DFT results

barium strontium calcium telluride Ba$_{2}$SrCaTe$_{4}$ (Cmmm) by DFT-HSE06 -> average distance d$_{avg}$ from Sr to the 6 nearest atoms 3.465 angstrom
Ru3Pt2Ni (P4/mmm), +1.5% biaxial strain in the (100) plane by DFT-HSE06 -> density of states within about 0.2 eV of the Fermi energy 0.909 states/eV per atom, strain energy 9.606 meV atom⁻¹, mean in-plane stress σ$_{∥}$ (positive = tensile) 7.183 GPa